| compound | symmetry | theory | bulk modulus [GPa] |
|---|---|---|---|
| Ag2GaAlO4 | P-3m1 | PBEsol | 163 |
| hexagonal AuCu6Si | P-6m2, #187 | PBEsol | 169 |
| tetragonal Al4PAsSb2 | P-4m2, #115 | PBEsol | 65 |
| orthorhombic TaMoAs2 | Imm2, #44 | PET-OMAD-S (machine-learned potential) | 183 |
| tetragonal Sr2H2BrI | P4mm, #99 | PBEsol+D3(BJ) | 40 |
| monoclinic Ag2CdGeSeTe3 | Cm, #8 | SG4 | 43 |
| tetragonal SrMgSn3 | I-4m2, #119 | PBEsol | 40 |
| orthorhombic TaWMo2P4 | Fmm2, #42 | PET-OMat-S (machine-learned potential) | 208 |
| orthorhombic Cd4SSe2Te | Amm2, #38 | Stillinger-Weber (force field) | 52 |
| MnFeSn2 | Fm-3m | PET-OMat-S (machine-learned potential) | 109 |
| tetragonal Rb2NaAuO | P4/mmm, #123 | MACE-MPA-0 (machine-learned potential) | 19 |
| rhombohedral Y2SnN | R-3m, #166 | SevenNet-l3i5 (machine-learned potential) | 104 |
| hexagonal SrPt3Ga2 | P6/mmm, #191 | PBEsol | 144 |
| trigonal Ta2Nb4C3 | P-3m1, #164 | PBEsol | 245 |
| rhombohedral Sr2MgZn | R3m, #160 | PET-OMat-S (machine-learned potential) | 17 |
| tetragonal InGa4P2As3 | I-4m2, #119 | r2SCAN | 74 |
| Au3VSe4 | P-43m | WC | 34 |
| monoclinic Al2B4AsP3Sb2 | Cm, #8 | PET-OMat-S (machine-learned potential) | 98 |
| rhombohedral KCu2BiCl6 | R-3, #148 | PBEsol | 16 |
| orthorhombic Y2Sc2As3S | Cmmm, #65 | PBEsol | 88 |
| tetragonal Zn2SnGeAs4 | I-4, #82 | PBEsol | 64 |
| cubic Rh7Ga | Fm-3m, #225 | PBEsol | 274 |
| rhombohedral SrCaNCl | R-3m, #166 | PBEsol | 58 |
| orthorhombic Sc2S2BrI | Pmm2, #25 | PET-OMat-S+D3(BJ) (machine-learned potential) | 25 |
| Ca2Zn4Al3Ga | C222 | PET-OMAD-S (machine-learned potential) | 63 |
| tetragonal TiAgZnIn | P4mm, #99 | PBEsol | 108 |
| tetragonal BaPt2B2C | I4/mmm, #139 | PBEsol | 172 |
| trigonal ZrGe2O6 | P-31m, #162 | MACE-MPA-0 (machine-learned potential) | 190 |
| orthorhombic TiIr | Cmmm, #65 | MACE-MPA-0 (machine-learned potential) | 218 |
| rhombohedral CsBiTe2 | R-3m, #166 | PET-OMAD-S (machine-learned potential) | 23 |
| orthorhombic CdGePBi | I212121, #24 | LDA | 54 |
| hexagonal KBC | P63/mmc, #194 | PET-MAD-S 1.6 (machine-learned potential) | 124 |